[PBE+D3] monoclinic ordered In0.5Ga0.5P (space group Cm) (remark: doubtful: it includes the strain energy of another functional's geometry): mixing energy relative to GaP and InP in the P63mc structure = 10.36 meV per atom